| formula | space group | system | functional | result |
|---|---|---|---|---|
| AlGa4InSb6 | P3m1 | - | MACE-MPA-0 (machine-learned potential) | second-order elastic constant C44 20.30 GPa; Poisson's ratio from the Hill-averaged bulk and shear moduli 0.287; theoretical Vickers hardness (Hv, empirical model) 3.562 GPa; aggregate compressional wave velocity VP 3.908 km s⁻¹; polycrystalline transverse sound velocity 2.137 km s⁻¹; ΘD (elastic) 226.2 K |
| AsGa | P42/mnm | +3.6% (001) biaxial strain | DFT (r2SCAN) | E(ε) − E(0) 24.84 meV atom⁻¹; average in-plane normal stress (+ tensile, − compressive) 4.421 GPa |
| CuRu2 | R32 | using the Ru2Pt cell parameters | DFT (r2SCAN) | mean NN distance 2.679 Å; mean bond length between the Cu site and its 12 nearest neighbours 2.708 Å |
| RuCoAl | Cmcm | - | DFT (r2SCAN) | min. optical phonon freq. at Γ (imag. as negative) 43.45 cm^-1 |